DFT results

1. interstitial O at the Σ9 (114)[1-10] symmetric tilt grain boundary in bcc Mo, one O atom per 0.21 nm² of boundary, pulled along its normal at 0 K with the lateral lattice held, 36-site bicrystal 4.5 Å across at its narrowest with boundaries 14 Å apart, strain counted from the clean bicrystal's length, tension positive: DFT (r2SCAN) normal stress (at 0% strain) -7.0 GPa, normal stress (at 3% strain) 4.9 GPa, normal stress (at 6% strain) 14.6 GPa, normal stress (at 9% strain) 21.8 GPa, normal stress (at 9.75% strain) 18.7 GPa, normal stress (at 10.5% strain) 19.2 GPa
2. the Σ7 (321)[-111] symmetric tilt grain boundary in bcc W, pulled along its normal at 0 K with the lateral lattice held, 60-site bicrystal 5.5 Å across at its narrowest with boundaries 13 Å apart, 450 eV cutoff, strain counted from the clean bicrystal's length, tension positive: RPBE (remark: not fully relaxed) normal stress (at 11.25% strain) 20.1 GPa, normal stress (at 12% strain) 14.9 GPa